Calculated properties

Calculations on Re on the Bi site in BiSbTe3 (P2/m) (atomically ordered alloy) with r²SCAN+rVV10 yield a d_min(Re–Te), q = +1 of 2.74 Å, a distance of the Re atom from the lattice site, charge +1 of 0.26 Å, a d_min(Re–Te), q = 0 of 2.69 Å, a distance of the Re atom from the lattice site, charge 0 of 0.23 Å, a d_min(Re–Te), q = -1 of 2.68 Å and a distance of the Re atom from the lattice site, charge -1 of 0.19 Å.

Calculations on Re on the Cd site in sphalerite-type CdTe with r²SCAN+rVV10 yield a d_min(Re–Te), q = +1 of 2.61 Å, a distance of the Re atom from the lattice site, charge +1 of 0.05 Å, a d_min(Re–Te), q = 0 of 2.59 Å and a distance of the Re atom from the lattice site, charge 0 of 0.09 Å.